With r2SCAN, we obtain for Mn2O3 (R-3) a calculated band gap Eg of 1.0 eV. Measurements on Mn2O3 (ζ, perovskite, P-1) find a band gap of 0.45 eV (direct).

Calculations on Ru2ThP2 (P3_221, #154) with HSE06 yield a calculated band gap Eg of 0.5 eV.

With HSE06, we obtain for ZnB4N4 (P-3m1, #164) a calculated band gap Eg of 0.0 eV.

Calculations on NaCa4Ag2Te6 (P-3m1) with r2SCAN yield a calculated band gap Eg of 0.0 eV.

Calculations on W2BiSe3SBr2Cl (P1, #1) with HSE06 yield a calculated band gap Eg of 0.9 eV.

Calculations on AlSc3O6 (R3, #146) with HSE06 yield a calculated band gap Eg of 6.2 eV.

With HSEsol, we obtain for Al31BiSb16As16 (P2) (no spin) a calculated band gap Eg of 0.8 eV.

Calculations on CoAlO3 (R-3) with HSE06 yield a calculated band gap Eg of 4.5 eV.

With r2SCAN+rVV10, we obtain for Pb3Ti2O7 (Pmm2) a calculated band gap Eg of 2.3 eV.

Calculations on Sn2K4GeSi (I-4, #82) with HSE06 yield a calculated band gap Eg of 1.4 eV.

With r2SCAN, we obtain for Be2RaAs2 (P-3m1, #164) a calculated band gap Eg of 0.4 eV.

With r2SCAN, we obtain for SnNi6Sb (P4/mmm, #123) a calculated band gap Eg of 0.0 eV.

Calculations on GdCd11O7NS4 (P1) with HSE06 yield a calculated band gap Eg of 1.1 eV.

With HSEsol, we obtain for BaLu2Te4 (Pnma) a calculated band gap Eg of 1.2 eV.

Calculations on Cu2BaO4 (C2/m, #12) with r2SCAN+rVV10 yield a calculated band gap Eg of 1.2 eV.

Calculations on Pb3O4 (P42/mbc) (start: r²SCAN) with GW (G0W0@r2SCAN) yield a calculated band gap Eg of 2.6 eV. When it is measured, the band gap is 2.25 eV (red lead).

With DD-r2SCANH with spin-orbit coupling, we obtain for Mo4SiSe8 (F-43m, #216) a calculated band gap Eg of 1.0 eV.

With HSE06, we obtain for Nb15CuBa10K4O50 (P2/m, #10) a calculated band gap Eg of 1.8 eV.

Calculations on V3S4 (trivanadium tetrasulfide) (P6_3/m, #176) with r2SCAN yield a calculated band gap Eg of 0.0 eV.

Calculations on PdZn17HgTe18 (Pmn2_1, #31) with r2SCAN yield a calculated band gap Eg of 1.0 eV.

With r2SCAN, we obtain for Nb2O9C2 (C2/m, #12) a calculated band gap Eg of 2.6 eV.

With r2SCAN+rVV10, we obtain for NaSn2O6H3 (Cm, #8) a calculated band gap Eg of 3.4 eV.

Calculations on Be2Si2SbAs3 (C2, #5) with r2SCAN yield a calculated band gap Eg of 1.1 eV.

With r2SCANh, we obtain for Sn11Ti4TeO32 (Fmmm, #69) a calculated band gap Eg of 2.1 eV.

Calculations on ZnTa2O6 (zinc tantalate) (P321, #150) with r2SCAN yield a calculated band gap Eg of 3.9 eV. Experiment gives ZnTa2O6 (Pbcn) a band gap of 4.36 eV.

Calculations on Ga2Hg3S6 (C2, #5) with DD-r2SCANH with spin-orbit coupling yield a calculated band gap Eg of 2.0 eV.

Calculations on BeTe (beryllium telluride) (F-43m, #216) with HSE06 yield a calculated band gap Eg of 2.7 eV. In the lab, it shows a band gap of 2.8 eV.

Calculations on HfRaS3 (Pnma, #62) with HSE06 yield a calculated band gap Eg of 1.8 eV.

Calculations on V2Al3AgO10 (R-3m, #166) with HSE06 yield a calculated band gap Eg of 4.3 eV.

With HSE06, we obtain for Th2LaCsO6 (P6_3/mmc, #194) a calculated band gap Eg of 4.4 eV.

With HSE06, we obtain for CoAgP2S6 (C2, #5) a calculated band gap Eg of 1.3 eV.

Calculations on Tl2TeO3 (thallium tellurite) (P-3, #147) with HSE06 yield a calculated band gap Eg of 2.7 eV.